First-principles data

[r2SCAN meta-GGA] Ba4CuAgO8 (Cmmm): DOS within ~0.4 eV of EF = 0.485 states/eV per atom
[SCAN] Bi2Sn3Sb6 (R3m), at 2 GPa: DOS within ~0.4 eV of EF = 0.413 states/eV per atom
[PBEsol+SOC] Ir4Mn (C2/m), at 2 GPa: DOS within ~0.4 eV of EF = 0.958 states/eV per atom, maximum local spin moment = 2.168 μB, magnitude of the largest atomic orbital magnetic moment = 0.092 μB
[GFN1-xTB (tight binding)] Pt3PdSe8 (C2/m): DOS within ~0.4 eV of EF = 0.198 states/eV per atom